Simulation summary

Q: What does rev-vdW-DF2//r2SCAN+rVV10 give for the reaction O-H* + HfCl4 → O-HfCl3* + HCl at a full inhibitor layer of pivalic acid (bound by tBuCOOH + OH* → C5H9O2* + H2O; 3.3 per nm²), less one molecule per cell, on amorphous HfO2 with 6.7 OH per 100 Å² of surface (1.19 nm² supercell) (remark: not checked against measurements; one patch of a glass that a learned potential made)?
A: The ΔE_rxn (separated reactants → separated products) is -0.45 eV.